Calculations on NH3 precursor or reactant on an unpassivated β-Si3N4(10-10) surface (molecular adsorption, coverage 0.76 nm⁻²) with HSE06-D3//r²SCAN+rVV10 (remark: not checked against measurements) yield a binding energy to the surface (negative if bound) of -2.21 eV. Calculations on an O atom (bonded to 2 In, 1 Ga and 1 Zn at 1.83 to 2.59 Å) in underdense amorphous InGaZnO4 of density 5.53 g/cm³ (pristine, quenched model 7) with r²SCAN with semicore states (remark: such values missed their lab check; a learned potential made the glass; the sign means little, as η is near 1) yield a ¹⁷O QCC (C_Q) of -4.03 MHz. Calculations on gaseous BrCN (name: cyanogen bromide) with B2GP-PLYP-D3(BJ)//ωB97X-D3(BJ) (remark: not checked against measurements) yield an adiabatic EA of 1.33 eV and a VDE of the anion of 3.74 eV. Calculations on Al1 Hf1 (Cmcm) (0.2 atomic percent excess aluminum) with r²SCAN + dilute-defect thermodynamics (remark: this method missed its lab check on diffusion in compounds; a lower path may exist) yield a Q_eff for Al vacancy-mediated diffusion, ∥ b, 300 °C (E_f + E_m) of 8.41 eV, a Q_eff for Hf vacancy-mediated diffusion, ∥ b, 300 °C (E_f + E_m) of 4.61 eV, an E_a = E_f + E_m for diffusion along [010] mediated by Al antisite-vacancy pairs at 300 °C, effective value of 4.27 eV, an E_a = E_f + E_m for diffusion along [010] mediated by Hf antisite-vacancy pairs at 300 °C, effective value of 7.83 eV, a Q_2V,eff (∥ b, 300 °C), E_f,2V + E_m,2V of 7.03 eV and an apparent activation energy for b-axis diffusion at 300 °C, Hf interstitial mechanism, formation plus migration of 6.65 eV. With r²SCAN+rVV10//rev-vdW-DF2, we obtain for SiH3OH(a) → SiH3(a) + OH(a) at the Si-terminated Mo5Si3(110) surface (remark: not checked against measurements) a reaction energy at infinite separation of the adsorbed species of -0.27 eV. With PBE0-D3(BJ)/SMD//B3LYP-D4 with no outer waters, we obtain for the aqueous conversion of [CeF(H2O)7]³⁺ (square antiprismatic, singlet) to [CeF(H2O)8]³⁺ (tricapped trigonal prismatic, singlet) (balanced by liquid water) (remark: not checked against measurements) a ΔG° at 25 °C of 8.7 kJ mol⁻¹. Calculations on an O atom (bonded to 2 In, 1 Ga and 1 Zn; 3.42 Å from the defect) at an O vacancy holding one H (charge +1; as H on metal; the missing O was bonded to 2 In and 2 Zn; nearest metals Zn at 1.8 Å, In at 2.2 Å, Zn at 2.6 Å, In at 3.1 Å and Ga at 3.1 Å) in amorphous In-Ga-Zn oxide (In:Ga:Zn = 3:1:1) with DFT (r2SCAN) (remark: such values missed their lab check; a learned potential made the glass) yield a ¹⁷O QCC (C_Q) of -2.43 MHz and a η_Q of 0.69. Calculations on the cleavage reaction N2H4(a) → 2 NH2(a) on the NH-covered Mo(110) facet (12.5 NH per square nanometre) (cell cross-section 1.12 nm^2) with harmonic transition-state theory on optB88-vdW//rev-vdW-DF2 (remark: the same calculation in rev-vdW-DF2 missed its lab check on clean surfaces' barriers; the barrier may be too high, as the path starts above the reactants' lowest state) yield a log10(k_f/s⁻¹) at 200 °C of 1.8, a log10(k_f/s⁻¹) at 300 °C of 3.7, a log10(k_f/s⁻¹) at 400 °C of 5.0, a log10 of the reverse rate constant in s⁻¹ at 300 °C, per site at unit coverages of -16.6 and a log10 of the reactive sticking probability at 300 °C, assuming no blocking by the layer of -6.8. Calculations on single Al atom on free-standing monolayer 1H-MoS2 with one S of the top layer substituted by O with r²SCAN+rVV10 (remark: this method missed its lab check) yield a binding energy at the most stable site, relative to the free atom (positive = bound) of 2.34 eV, a transition-state energy for penetration relative to the free atom of 1.69 eV, an adsorption energy at the most stable site relative to bulk Al, negative if more stable than the bulk of 1.40 eV, a transition-state energy for passing through the sheet, relative to bulk Al of 5.43 eV, a relative energy of the deepest site (zero: adatom on pristine sheet) of -0.76 eV and a ΔE_TS for passing through the sheet (ref. adatom on pristine sheet) of 3.27 eV. With DFT-LDA, we obtain for the perovskite phase of BaZrO3 (coherently strained (001) film, biaxial ε_∥ = -2%, I4/mcm symmetry, referred to pseudocubic axes with b ≥ a) (remark: the same calculation in PBEsol on the r2SCAN+rVV10 structure missed its lab check) an electronic contribution to the permittivity along a of 4.93, a clamped-ion permittivity along the b axis of 4.93 and an ε_∞ along c of 5.00. Calculations on the TS for the homogeneous vapor-phase exchange of ligands that converts SiHCl3 and Al(C2H5)3 into SiHCl2CH2CH3 and Al(C2H5)2Cl (via the spin-singlet route) with ωB97X-D3(BJ) yield a Si···Cl separation in the bond undergoing cleavage of 2.26 Å, a Mayer bond order for the Si-Cl bond being cleaved of 0.72, an Al···C separation in the bond undergoing cleavage of 2.20 Å, a Mayer bond order for the Al-C bond being cleaved of 0.41, a d(Si–C) of the forming bond of 2.09 Å and a Mayer bond order between the bond-forming Si and C atoms of 0.72. With optB88-vdW//rev-vdW-DF2, we obtain for AlH2I adsorbed on Cu(111) (remark: the same calculation in rev-vdW-DF2 missed its lab check on binding energies) a harmonic Gibbs free energy of adsorption at 10 Pa and 200 °C of -0.61 eV, a harmonic Gibbs free energy of adsorption at 10 Pa and 300 °C of -0.36 eV and a harmonic Gibbs free energy of adsorption at 10 Pa and 400 °C of -0.11 eV. Calculations on the Pd_Ti defect in C54-TiSi2 with DFT (PBEsol) (remark: not checked against measurements) yield a P_min, lowest principal value of the elastic dipole tensor P_ij (P > 0 for expansion) of -3.0 eV, a median of the three elastic dipole tensor eigenvalues (positive when the crystal tends to expand) of -0.2 eV and a largest principal value of the elastic dipole tensor (positive for lattice expansion) of 0.6 eV. Calculations on the reaction Ru(Me-amd)* → Ru(CH3NC(CH3)NCH2)* + H* on Ru(10-11) (Me-amd: N,N'-dimethylacetamidinate) with harmonic transition-state theory on rev-vdW-DF2 (remark: this method missed its lab check on barriers) yield a log10(k_f/s⁻¹) at 200 °C of 8.5, a log10(k_f/s⁻¹) at 300 °C of 9.4, a log10(k_f/s⁻¹) at 400 °C of 10.1 and a log10 of the reverse rate constant in s⁻¹ at 300 °C, per site at unit coverages of 4.8. With HSE06 ΔSCF on r²SCAN geometries, we obtain for an O atom (neighbours Ga at 1.88 Å (which has 4 O), Ga at 1.90 Å (4 O), In at 2.12 Å (6 O)) in amorphous indium gallium zinc oxide with an atomic ratio of In:Ga:Zn = 2:2:1 (pristine, quenched model 7) (remark: not checked against measurements; a learned potential made the glass) a ΔBE(O 1s) relative to the O mean in the defect-free film of 0.61 eV. Calculations on e + InCl2(OH2) → Cl + InCl(OH2)+ + 2e (dissociative ionization, gas phase) with CCSD(T)//ωB97X-D3(BJ) (remark: not checked against measurements) yield a thermochemical threshold E_th(0 K) of 10.66 eV. Calculations on a vacancy of Ge in rutile GeO2 (P42/mnm) (charge -1, spin 1/2, about Cs symmetry, nucleus: O with 1 O at 1.33 Å, part of the defect and with the most spin) with hybrid DFT (HSE06) (remark: the state is in doubt) yield a ¹⁷O principal hyperfine coupling constant (smallest in magnitude) of 75.1 MHz, a ¹⁷O HFC principal value A_ii (second largest in magnitude) of 77.9 MHz, a ¹⁷O A-tensor eigenvalue of largest magnitude of -322 MHz and a core correction A_1c to the ¹⁷O Fermi-contact hyperfine coupling of 113 MHz. With ωB97M-V//ωB97X-D3(BJ), we obtain for gaseous CH3C(O)CHC(CH3)NCH2 (remark: not checked against measurements) an adiabatic ionisation energy of 8.04 eV. Calculations on the reaction Rh(EtCp)(cod)* + H* → Rh(cod)* + EtCpH* on Rh(111) (EtCpH: 1-ethylcyclopentadiene, cod: 1,5-cyclooctadiene) with r²SCAN+rVV10//rev-vdW-DF2 (remark: the same calculation in rev-vdW-DF2 missed its lab check; only an estimate, as no saddle converged; the slab's lower magnetic state isn't used; further bonds break past the saddle) yield an activation barrier from reactants adsorbed at infinite separation of 0.93 eV. With harmonic transition-state theory on rev-vdW-DF2, we obtain for the reaction Mo(NH)Cl2* → Mo(NH)Cl* + Cl* on Mo/N-terminated β-Mo2N(001) (remark: this method missed its lab check on barriers) a log10(k_f/s⁻¹) at 200 °C of 12.4, a log10(k_f/s⁻¹) at 300 °C of 12.4, a log10(k_f/s⁻¹) at 400 °C of 12.4 and a log10 of the reverse rate constant in s⁻¹ at 300 °C, per site at unit coverages of 9.0. With ωB97M-V//r²SCAN+rVV10, we obtain for trichloro(cyclopentadienyl)hafnium adsorbed on a full inhibitor layer of bis(dimethylamino)dimethylsilane (bound by SiMe2(NMe2)2 + H* → SiC4H12N* + C2H7N; 1.7 per nm²) on amorphous HfO2 with 6.7 OH per nm² (1.19 nm² cell) (remark: not checked against measurements; one patch of a glass that a learned potential made) an E_ads of the molecule (negative = bound) of -0.65 eV. Calculations on gaseous n-C3F7 (name: heptafluoropropyl radical) with PBE0-D3(BJ)//ωB97X-D3(BJ) (remark: this method's mean absolute error is over its lab check's limit) yield an adiabatic EA of 1.72 eV. Calculations on one Pt atom on free-standing monolayer 1T-SnS2 with one S vacancy in the upper face with RPBE on r²SCAN+rVV10 geometries (remark: the same calculation in r2SCAN+rVV10 missed its lab check) yield a binding energy at the most stable site, relative to the free atom (positive = bound) of 5.22 eV, a transition-state energy for penetration relative to the free atom of -2.99 eV, a relative energy of the deepest site (zero: adatom on pristine sheet) of -1.30 eV and a ΔE_TS for passing through the sheet (ref. adatom on pristine sheet) of 0.93 eV. Calculations on an isolated slab with 5 metal-atom layers built from bulk ferroelectric Pca21 ZrO2 in the (111) orientation (polar axis along c, each face with 1 × (2 N substituted for 3 O) per 46 Å² surface cell) with r²SCAN+rVV10 (remark: not checked against measurements; it may have no barrier to the lower form; only metastable) yield a bond length averaged over cation layer 1 counting inward from the face toward which the polarization points of 2.144 Å, a bond length averaged over cation layer 2 counting inward from the face toward which the polarization points of 2.142 Å, a bond length averaged over cation layer 3 counting inward from the face toward which the polarization points of 2.128 Å, a bond length averaged over cation layer 4 counting inward from the face toward which the polarization points of 2.144 Å and a bond length averaged over cation layer 5 counting inward from the face toward which the polarization points of 2.129 Å. With DFT (r2SCAN), we obtain for off-center N on Si's site in PtSi (Pnma) (remark: not checked against measurements; the crystal distorts easily, so it may depend on the cell; a host atom left its site as it relaxed; may depend on the cell's size) a defect formation energy relative to the lowest-energy N site at the Pt-rich limit where a native defect becomes spontaneous of 2.23 eV, a defect formation energy relative to the lowest-energy N site at the Si-rich limit where a native defect becomes spontaneous of 3.34 eV and a defect formation energy relative to the lowest-energy N site, with chemical potentials halfway between their extremes of 2.78 eV. Calculations on the reaction 2 Co(Me-amd)2(g) + SiH2Cl2(g) → Co2Si(s) + 2 HMe-amd(g) + 2 CH3NCNCH3(g) + C2H4(g) + 2 HCl(g) (HMe-amd: N,N'-dimethylacetamidine, Me-amd: N,N'-dimethylacetamidinate) with optB88-vdW//rev-vdW-DF2 (remark: this method missed its lab check, putting depositions too far uphill) yield an electronic reaction energy ΔE_r of 1.33 eV, a free energy change of the reaction at 200 °C, 1 bar of each gas of -1.45 eV, a free energy change of the reaction at 300 °C, 1 bar of each gas of -1.99 eV and a free energy change of the reaction at 400 °C, 1 bar of each gas of -2.53 eV. Calculations on the Vac_O defect in alpha-Al2O3 (lowest-energy configuration for each charge state) with DFT (r2SCAN) (remark: not checked against measurements) yield a charge-state transition level (2+/1+) referenced to the VBM of 2.62 eV, a d(E_T − E_V)/dp, +2/+1 level of -20 meV/GPa and a ∂(E_CBM − ε(+2/+1))/∂P of 70 meV/GPa. With DFT (r2SCAN), we obtain for an O atom (bonded to 2 In and 1 Zn; 2.56 Å from the defect) at interstitial H (charge +1; as a hydroxyl; nearest metals Zn at 2.3 Å, In at 2.5 Å, Zn at 2.7 Å, Zn at 2.7 Å and Zn at 2.8 Å) in amorphous In-Zn oxide (In:Zn = 1:3) (remark: not checked against measurements; a learned potential made the glass; includes a lasting rearrangement of the glass; without the cell's charged background, about 0.2 eV higher per unit of positive charge; with the core hole its sign may differ) a ΔE_B(O 1s, initial state) with respect to the pristine-film O average of -0.62 eV and an initial-state contribution to the O 1s binding energy shift, referenced to the same atom with no defect present of 0.04 eV. With LAK, we obtain for MoSi2-type Ti2Pd (I4/mmm) (r2SCAN lattice parameters and atomic positions) an average carrier speed at the Fermi level of 4.86 ×10⁵ m/s. With rev-vdW-DF2, we obtain for the band of the Hf-N stretch of N bonded to two C and Hf (mixed with the rock of CH3 bonded to C; rock of CH3 bonded to N; the highest in wavenumber of 3 such; one mode per cell) at the reacting site after the step O-H* + Hf(NEtMe)4 → O-Hf(NEtMe)3* + HNEtMe on Ge(100)-(2×1) with 0.5 ML OH and 0.5 ML H (one of each on every dimer, OH all on one side of the row) (supercell cross-section 1.3 nm²) (remark: the product may have lower forms) an average length of the bonds undergoing the stretching vibration of 2.022 Å. With PBE0-D3(BJ) on r²SCAN+rVV10 geometries, we obtain for one H2 molecule in borosilicate glass with four B to 15 Si (modelled as Si30B8O72) (at one cell's lowest site, centred 2.98 Å from the nearest atom of the undisturbed glass, closest contact H to O 2.68 Å) (remark: not checked against measurements; the glass is a bond-switching model) an energy of solution from the gas phase (negative if energetically favourable) of -0.15 eV. Calculations on a Zn atom (bonded to 4 O; to 5 O without the defect; 3.64 Å from the defect) at an O vacancy holding two H (charge 0; as two H on metals; the missing O was bonded to 2 In and 1 Ga; nearest metals Ga at 1.8 Å, In at 2.1 Å, Zn at 3.0 Å, In at 3.2 Å and Zn at 3.4 Å) in amorphous In-Ga-Zn oxide (In:Ga:Zn = 5:1:6) with DFT (r2SCAN) (remark: not checked against measurements; a learned potential made the glass; includes a lasting rearrangement of the glass; with the core hole its sign may differ) yield a ΔE_B(Zn 1s, initial state) with respect to the pristine-film Zn average of -0.13 eV and an initial-state contribution to the Zn 1s binding energy shift, referenced to the same atom with no defect present of -0.25 eV.